DFT results

According to DFT-PBE, HfGeSi4N8 (space group Pm) (remark: doubtful: it includes the strain energy of another functional's geometry) has an E_mix (ref. GeSi2N4 and HfSi2N4, both Pm) of 13.53 meV atom⁻¹.